Simulation summary

Q: What does r2SCAN meta-GGA give for Ta3B4 (space group Immm)?
A: The E<sub>form</sub> is -0.82 eV per atom.

Task: estimate the r2SCAN meta-GGA result for Ni<sub>5</sub>InAl<sub>4</sub> (space group P4/mmm).
Answer: E<sub>form</sub> -0.56 eV per atom

Q: What does r2SCAN meta-GGA give for HP-Bi<sub>2</sub>O<sub>3</sub>?
A: The E<sub>form</sub> is -1.25 eV per atom.
Measurements on Bi2O3 (P21/c) find a formation enthalpy of -578 kJ/mol (298 K).

Q: What does r2SCAN meta-GGA give for Y<sub>3</sub>Zn<sub>4</sub>Si<sub>4</sub> (space group Immm)?
A: The E<sub>form</sub> is -0.60 eV per atom.

Task: estimate the r2SCAN meta-GGA result for YAu<sub>2</sub>Zn<sub>9</sub> (space group I4<sub>1</sub>/amd).
Answer: E<sub>form</sub> -0.31 eV per atom

Q: What does r2SCAN meta-GGA give for Cs<sub>2</sub>P<sub>2</sub>S<sub>6</sub> (space group Immm)?
A: The E<sub>form</sub> is -0.85 eV per atom.

Task: estimate the r2SCAN meta-GGA result for KPt<sub>2</sub>Ge<sub>2</sub> (space group I4/mmm).
Answer: E<sub>form</sub> -0.47 eV per atom

Q: What does r2SCAN meta-GGA give for NaCuTe (space group P4/nmm)?
A: The E<sub>form</sub> is -0.58 eV per atom.

Task: estimate the r2SCAN meta-GGA result for ZrFe<sub>3</sub>Ge<sub>2</sub> (space group P6<sub>3</sub>/mmc).
Answer: E<sub>form</sub> -0.31 eV per atom

Q: What does r2SCAN meta-GGA give for CeZnGe (space group P6<sub>3</sub>/mmc)?
A: The E<sub>form</sub> is -0.74 eV per atom.

Task: estimate the r2SCAN meta-GGA result for CuIn<sub>2</sub>PSe<sub>2</sub> (space group I-4m2).
Answer: E<sub>form</sub> -0.50 eV per atom

Task: estimate the r²SCAN+rVV10 result for Cs<sub>3</sub>Tl<sub>7</sub>Bi<sub>4</sub> (space group Immm).
Answer: E<sub>form</sub> -0.25 eV per atom

Task: estimate the r²SCAN+rVV10 result for Zr<sub>2</sub>N<sub>2</sub>S (space group P6<sub>3</sub>/mmc).
Answer: E<sub>form</sub> -2.04 eV per atom

Q: What does r2SCAN meta-GGA give for Ti<sub>2</sub>PtN (space group Cmcm)?
A: The E<sub>form</sub> is -1.45 eV per atom.

Task: estimate the r2SCAN meta-GGA result for Ti<sub>2</sub>CuIn (space group I4/mmm).
Answer: E<sub>form</sub> -0.19 eV per atom

Task: estimate the rev-vdW-DF2 result for Th<sub>2</sub>SI<sub>2</sub> (space group R-3m).
Answer: E<sub>form</sub> -1.45 eV per atom

Task: estimate the r2SCAN meta-GGA result for Hf<sub>3</sub>TiN<sub>2</sub> (space group C2/m).
Answer: E<sub>form</sub> -1.28 eV per atom

Q: What does r2SCAN meta-GGA give for BiNiSe (space group P2<sub>1</sub>3)?
A: The E<sub>form</sub> is -0.25 eV per atom.

Q: What does r2SCAN meta-GGA give for Zn5Te4S (space group I-4)?
A: The E<sub>form</sub> is -0.63 eV per atom.

Q: What does r2SCAN meta-GGA give for CuMnVO4 (space group Cmcm)?
A: The E<sub>form</sub> is -1.99 eV per atom.

Q: What does r²SCAN+rVV10 give for Hg<sub>2</sub>Cd<sub>2</sub>ZnTe<sub>5</sub> (space group C2)?
A: The E<sub>form</sub> is -0.37 eV per atom.

Q: What does HSE06 hybrid DFT give for BaSiO3 (space group R-3m)?
A: The E<sub>form</sub> is -2.83 eV per atom.
As measured, BaSiO3 (P212121) has a formation enthalpy of -1623.6 kJ/mol (298 K).

Q: What does r2SCAN meta-GGA give for HoFeRu (space group Imma)?
A: The E<sub>form</sub> is -0.27 eV per atom.

Q: What does r²SCAN+rVV10 give for Y<sub>2</sub>CuSe (space group R-3m)?
A: The E<sub>form</sub> is -1.07 eV per atom.